Computed values

Calculations on La8As3P4 in No. 12 with r2SCAN+rVV10 yield a spin polarisation of current of -12 %. Calculations on RbCe2Se6 in No. 71 with r2SCAN+rVV10 yield a spin polarisation of current of 100 %.